formula  space group  functional  result
Ge64O  No. 215  r2SCAN  states at the Fermi level per eV per atom of its element (Ge 4s) 0.012; states at the Fermi level per eV per atom of its element (Ge 4p) 0.17; states at the Fermi level per eV per atom of its element (O 2p) 0.76
BiGa3Au4Ba2  No. 115  r2SCAN  states at the Fermi level per eV per atom of its element (Ba 5d) 0.61; states at the Fermi level per eV per atom of its element (Au 5d) 0.11; states at the Fermi level per eV per atom of its element (Ga 4s) 0.078; states at the Fermi level per eV per atom of its element (Ga 4p) 0.75; states at the Fermi level per eV per atom of its element (Bi 6s) 0.091; states at the Fermi level per eV per atom of its element (Bi 6p) 0.33
Fe9Zr2Hf  No. 166  r2SCAN  states at the Fermi level per eV per atom of its element (Hf 5d) 0.35; states at the Fermi level per eV per atom of its element (Zr 4d) 0.34; states at the Fermi level per eV per atom of its element (Fe 3d) 0.31
RhLaSb  No. 194  r²SCAN+rVV10  states at the Fermi level per eV per atom of its element (La 5d) 0.62; states at the Fermi level per eV per atom of its element (La 4f) 0.12; states at the Fermi level per eV per atom of its element (Rh 4d) 1.50; states at the Fermi level per eV per atom of its element (Sb 5s) 0.018; states at the Fermi level per eV per atom of its element (Sb 5p) 0.98
Ga3FeSc  No. 221  r2SCAN  states at the Fermi level per eV per atom of its element (Sc 3d) 0.35; states at the Fermi level per eV per atom of its element (Fe 3d) 0.98; states at the Fermi level per eV per atom of its element (Ga 4s) 0.034; states at the Fermi level per eV per atom of its element (Ga 4p) 0.16
Sn4GaPd3Sr2  No. 115  r2SCAN  states at the Fermi level per eV per atom of its element (Sr 4d) 0.35; states at the Fermi level per eV per atom of its element (Pd 4d) 0.23; states at the Fermi level per eV per atom of its element (Ga 4s) 0.066; states at the Fermi level per eV per atom of its element (Ga 4p) 0.20; states at the Fermi level per eV per atom of its element (Sn 5s) 0.057; states at the Fermi level per eV per atom of its element (Sn 5p) 0.44
Ag3AlSn  P21/m  r2SCAN  states at the Fermi level per eV per atom of its element (Ag 4d) 0.060; states at the Fermi level per eV per atom of its element (Al 3p) 0.35; states at the Fermi level per eV per atom of its element (Sn 5s) 0.081; states at the Fermi level per eV per atom of its element (Sn 5p) 0.50
Sr2NiBiN  P4/mmm  r2SCAN  states at the Fermi level per eV per atom of its element (Sr 4d) 0.10; states at the Fermi level per eV per atom of its element (Ni 3d) 0.65; states at the Fermi level per eV per atom of its element (Bi 6s) 0.011; states at the Fermi level per eV per atom of its element (Bi 6p) 0.29; states at the Fermi level per eV per atom of its element (N 2p) 0.39
CoCa2C4  No. 72  r2SCAN  states at the Fermi level per eV per atom of its element (Ca 3d) 0.051; states at the Fermi level per eV per atom of its element (Co 3d) 0.29; states at the Fermi level per eV per atom of its element (C 2p) 0.056
CsAu3Ga2  Pnma  r2SCAN  states at the Fermi level per eV per atom of its element (Au 5d) 0.077; states at the Fermi level per eV per atom of its element (Ga 4s) 0.066; states at the Fermi level per eV per atom of its element (Ga 4p) 0.59
Ti3MgSr4O12  No. 229  r2SCAN  states at the Fermi level per eV per atom of its element (Sr 4d) 0.034; states at the Fermi level per eV per atom of its element (Ti 3d) 0.034; states at the Fermi level per eV per atom of its element (O 2p) 0.57
Co2YLa  No. 38  r2SCAN  states at the Fermi level per eV per atom of its element (La 5d) 0.29; states at the Fermi level per eV per atom of its element (La 4f) 0.024; states at the Fermi level per eV per atom of its element (Y 4d) 0.25; states at the Fermi level per eV per atom of its element (Co 3d) 0.16
LaGa2Sn  P4/mmm  r2SCAN  states at the Fermi level per eV per atom of its element (La 5d) 0.52; states at the Fermi level per eV per atom of its element (La 4f) 0.15; states at the Fermi level per eV per atom of its element (Ga 4s) 0.13; states at the Fermi level per eV per atom of its element (Ga 4p) 0.37; states at the Fermi level per eV per atom of its element (Sn 5s) 0.052; states at the Fermi level per eV per atom of its element (Sn 5p) 0.43
LaAuAs  P63/mmc  r2SCAN  states at the Fermi level per eV per atom of its element (La 5d) 0.14; states at the Fermi level per eV per atom of its element (La 4f) 0.020; states at the Fermi level per eV per atom of its element (Au 5d) 0.019; states at the Fermi level per eV per atom of its element (As 4s) 0.014; states at the Fermi level per eV per atom of its element (As 4p) 0.040
ordered ScMg1.5Zn0.5Au  No. 115  r2SCAN  states at the Fermi level per eV per atom of its element (Sc 3d) 1.14; states at the Fermi level per eV per atom of its element (Au 5d) 0.064; states at the Fermi level per eV per atom of its element (Zn 3d) 0.013
SnZrRh2  No. 139  r2SCAN  states at the Fermi level per eV per atom of its element (Rh 4d) 0.38; states at the Fermi level per eV per atom of its element (Zr 4d) 0.29; states at the Fermi level per eV per atom of its element (Sn 5s) 0.005; states at the Fermi level per eV per atom of its element (Sn 5p) 0.22